Simulation summary

## reduced-density amorphous InGaZnO$_4$ (ρ = 5.24 g cm⁻³), O atom (bonded to 1 In, 1 Ga and 1 Zn; 3.28 Å from the defect) at an O vacancy holding one H (charge -1; as H on metal; the missing O was bonded to 1 In, 1 Ga and 1 Zn; nearest metals Zn at 1.5 Å, Ga at 1.9 Å, In at 2.2 Å, Zn at 2.7 Å and In at 3.1 Å)
r²SCAN results
remark: such values missed their lab check; a learned potential made the glass; metals trap two of the electrons, and in HSE06 such forms are almost never as stable as charge +1
quadrupole coupling C_Q of ¹⁷O: 4.93 MHz
field-gradient asymmetry η: 0.55

## trifluoroacetylacetone (enol) adsorbed on Si(100)-(2×1), with one H on each dimer atom, coverage 0.85 per nm², intact
r2SCAN+rVV10 results
remark: not checked against measurements; at best metastable, as a reacted form is lower in r2SCAN+rVV10
adsorption energy (negative if bound): -0.38 eV